We ran SevenNet-l3i5 (machine-learned potential) on a (112̄0) slab of wurtzite MnTe (space group No. 186) (d_slab = 6.6 Å) (remark: not the ground state) and found that its surface energy is 0.25 J/m2.

We ran PBEsol on a (0 0 1) slab of Sb₅Se₈ (space group No. 216) (d_slab = 11.7 Å) and found that its surface energy is 0.14 J/m2.

We ran HSE06 on a (112̄0) slab of HfNbInC (space group No. 164) (d_slab = 4.8 Å) (remark: doubtful: it includes the strain energy of another functional's geometry) and found that its surface energy is 2.28 J/m2.

When a (0 0 1) slab of Sc₂Hf₂N₃ (space group No. 12) (d_slab = 10.8 Å) is calculated with HSE06 (remark: doubtful: it includes the strain energy of another functional's geometry), the surface energy is 1.74 J/m2.

When a (1 0 0) slab of SrNiSiN (space group No. 129) (d_slab = 7.5 Å) is calculated with HSE06 (remark: doubtful: it includes the strain energy of another functional's geometry), the surface energy is 1.22 J/m2.

We ran PBEsol on a (1 1 0) slab of Pt (d_slab = 9.7 Å) and found that its surface energy is 2.31 J/m2. As measured, Pt (Fm-3m) has a mean surface energy of 2.28 J/m² (at the melting point).

We ran SevenNet-0 (machine-learned potential) on a (1 1 0) slab of OsRuP₄ (space group No. 10) (d_slab = 7.5 Å) and found that its surface energy is 0.55 J/m2.

We ran r2SCAN on a (112̄0) slab of SrAu₆Si (space group No. 166) (d_slab = 10.1 Å) and found that its surface energy is 0.92 J/m2.

We ran LDA on a (1 0 0) slab of KMoPO₅Cl (space group No. 129) (d_slab = 6.4 Å) (remark: doubtful: it includes the strain energy of another functional's geometry) and found that its surface energy is 0.29 J/m2.

We ran r2SCAN+D3(BJ) on the (001) surface of Ca2GeS4 (space group Fddd) (11.3 Å film) and found that its surface energy is 0.56 J/m2.

When a (1 0 0) slab of RbPO₃ (space group No. 14) (d_slab = 11.9 Å) is calculated with r2SCAN+D3(BJ)-ATM, the surface energy is 0.36 J/m2.

We ran LDA on a (1 0 0) slab of BaWFeP₂ (space group No. 119) (d_slab = 5.8 Å) (remark: doubtful: it includes the strain energy of another functional's geometry) and found that its surface energy is 1.68 J/m2.